{"formula": "cinnabar-type mercury selenide(11-20)", "case": "Hg-terminated, with 2 Se and 2 Hg beneath, from the bulk band edges", "xc": "r2SCAN+rVV10", "ionisation energy [eV]": 5.55, "measured": "HgSe (F-43m): ionisation energy 5.8 eV (photoelectric threshold)"}
{"formula": "manganese bismuth selenide(31-2)", "sg": "C2/m", "case": "Se-terminated, with Bi beneath, from the bulk band edges", "xc": "r2SCAN+rVV10", "ionisation energy [eV]": 4.80}